Computed values

At the HSE06 level, a Mo interstitial in monoclinic HfO2 in P2_1/c, monoclinic (charge +2, spin 1, about Ci symmetry, nucleus: Hf with 7 O at 2.03 to 2.23 Å, 3.83 Å from the atom with the most spin, mean of 2 alike) (remark: hardly checked against measurements for such a metal; the ground state is unsure; the isotropic part lacks core polarization) shows a Hf-177 isotropic HFCC of 6.00 MHz and a ¹⁷⁷Hf anisotropic hyperfine parameter b (A∥ = a + 2b) of 0.38 MHz.
At the DD-PBE0 on HSE06 geometries level, a C substitutional on O in ordered Hf0.5Zr0.5O2 in Pc, monoclinic (polar orthorhombic phase, Hf and Zr in alternate (001) planes, charge +3, spin 1/2, on the O site with 2 Hf and 2 Zr at a mean 2.19 Å, about C1 symmetry, nucleus: Hf with 7 O at 2.04 to 2.27 Å, 4.8 Å from the atom with the most spin) (remark: the isotropic part lacks core polarization) shows a Hf-177 isotropic HFCC of 12.4 MHz and a ¹⁷⁷Hf anisotropic hyperfine parameter b (A∥ = a + 2b) of 0.55 MHz.